crystal  symmetry  system  functional  result
rhombohedral Mg2NiGaO6  R3  -  r²SCAN  unit-cell parameter a 5.019 Å; cell length c 13.12 Å; mass density 4.751 g/cm³; mean nearest-neighbour distance 1.906 Å; minimum distance from O to its nearest neighbors 1.860 Å; longest center-to-vertex distance in the O coordination polyhedron 2.112 Å
cubic RhPtNiGa  F-43m  ε_biax = +2.25% in the (110) plane  HSE  theoretical band-gap energy 0.00 eV